First-principles data

r2SCAN run on MgZr2Cu3 (P-3m1) finished: avg. Bader vol. (Mg) = 5.8 Å^3, avg. Bader vol. (Zr) = 15.6 Å^3, avg. Bader vol. (Cu) = 20.7 Å^3